Calculated properties

DFT (r2SCAN) gives Ga₂AuMgBa (Imm2) a resistivity times mean free path along worst axis of 19.4 ×10⁻¹⁶ Ω m².

DFT (r2SCAN) gives Pd₂ScLa (R3̄m) a resistivity times mean free path along worst axis of 19.1 ×10⁻¹⁶ Ω m².

DFT (r2SCAN) gives LaYW2C3 (Cm) a resistivity times mean free path along worst axis of 42.4 ×10⁻¹⁶ Ω m².

DFT (r2SCAN) predicts that Sc₄AuSe₂S (P2/m) has a resistivity times mean free path along worst axis of 28.1 ×10⁻¹⁶ Ω m².

DFT (r2SCAN) gives Ta₃Ti₃Sb₂ (R32) a resistivity times mean free path along worst axis of 12.3 ×10⁻¹⁶ Ω m².

DFT (r2SCAN) gives Sn₆Ru₄Ba (I4̄2m) a resistivity times mean free path along worst axis of 92.1 ×10⁻¹⁶ Ω m².

DFT (r2SCAN) gives Pd₁₄NiCo (Amm2) a resistivity times mean free path along worst axis of 13.7 ×10⁻¹⁶ Ω m² and a spin polarisation of current of 31 %.

DFT (r2SCAN) gives Co₄La₈Ca (C2/m) a resistivity times mean free path along worst axis of 44.6 ×10⁻¹⁶ Ω m².

DFT (r2SCAN) predicts that Cu6Au5Ga (Cmmm) has a resistivity times mean free path along worst axis of 9.99 ×10⁻¹⁶ Ω m².

DFT (r2SCAN) predicts that ZnIr₃Y₃ (Cmcm) has a resistivity times mean free path along worst axis of 33.0 ×10⁻¹⁶ Ω m².

DFT (r2SCAN) gives Pd₁₂FeMg₃ (P4/mmm) a resistivity times mean free path along worst axis of 13.2 ×10⁻¹⁶ Ω m² and a spin polarisation of current of 30 %.

DFT (r2SCAN) gives SnZn₄Ca₂Ge₃ (P4̄m2) a resistivity times mean free path along worst axis of 173 ×10⁻¹⁶ Ω m².

DFT (r2SCAN) gives GaFe₈NbTa₂ (P3m1) a resistivity times mean free path along worst axis of 22.8 ×10⁻¹⁶ Ω m² and a spin polarisation of current of -24 %.

DFT (r2SCAN) predicts that RhPdGa2 (C2/m) has a resistivity times mean free path along worst axis of 21.9 ×10⁻¹⁶ Ω m².

DFT (r2SCAN) gives Ga₈FeSc₂ (P4/mmm) a resistivity times mean free path along worst axis of 21.8 ×10⁻¹⁶ Ω m².

DFT (r2SCAN) gives NbHfGe (I4/mmm) a resistivity times mean free path along worst axis of 16.9 ×10⁻¹⁶ Ω m².